First-principles data

formula  space group  case  theory  remark  result
Co6MgP4  P-6m2  substitutional Sb on the P site (Sb_P) (9-fold site), on 1 of 12 sublattice sites  r2SCAN+SOC  -  electronic density of states near the Fermi level (within about 0.4 eV) 0.588 states/eV per atom
CuGaZr  F-43m  substitutional Sc on the Zr site (Sc_Zr), on 1 of 8 sublattice sites  PBEsol  -  electronic density of states near the Fermi level (within about 0.4 eV) 0.529 states/eV per atom
CGa2Ti6(111) surface  Fm-3m  d_slab = 4.7 Å  HSE06  doubtful: it includes the strain energy of another functional's geometry  surface energy γ 1.8 J/m²
MnRh3Zr4(110) surface  P4/mmm  d_slab = 11.4 Å  PBEsol  -  E_vac − EF 4.0 eV
MoSe10Ta4  Cm  substitutional Sb on the Ta site (Sb_Ta) (site 3 of 4), on 1 of 12 sublattice sites  PET-OMAD-S (machine-learned potential)  doubtful: it includes the strain energy of another functional's geometry  substitution energy 3.7 eV
As2RhZr6  P31m  neutral N interstitial defect (N_i), 27-site supercell, all Δμ = 0 relative to the elemental phases  PBEsol  -  formation energy -1.6 eV
AuIn5Pd6(001) surface  Immm  d_slab = 13.6 Å  PBEsol  -  E_vac − EF 4.6 eV
AgLa2Si3  Fmmm  neutral antisite Ag on the Si sublattice (Ag_Si) (site 2 of 2), 24-site supercell  r2SCAN  -  electronic density of states near the Fermi level (within about 0.4 eV) 0.459 states/eV per atom
Al3Co5Si6Zn  C2/m  pair in the close arrangement  HSE06  -  electronic density of states near the Fermi level (within about 0.4 eV) 0.172 states/eV per atom
S7Se3Sn4Ti  P3m1  substitutional P on the Se site (P_Se) (site 1 of 3), dopant: P, 16.7%  PBEsol+DMFT  -  largest local d moment surviving at long times in the paramagnet 0.043 Bohr magnetons; max. instantaneous d moment 1.467 Bohr magnetons
GaNi2Sc4Zn(10-10) surface  R-3m  d_slab = 5.3 Å  HSE06  -  E_vac − EF 3.5 eV
Ti2NbCo6Pt3  Pm  Fe substituting for Pt (next to 8 Co, 2 Nb and 2 Ti), 1 in 6  r2SCAN  doubtful: the cells may be in different spin or electronic states, so their differences needn't come from the stated change  substitution energy -0.1 eV